Crystal; Symmetry; Method; Result
SrRh(PO4)2; #12; r2SCAN; "gap slope with pressure 0.7 meV/GPa; theoretical gap slope with log volume -0.05 eV; theoretical least direct gap slope with log volume -0.04 eV; log moment slope with log volume -0.33; hydrostatic bulk modulus 69.8 GPa"
Mg3Rh5B2; P4/mbm; r2SCAN; "width of hyperbolic range 0.00 eV; mean interband ε2 from 800 to 2500 nm 29"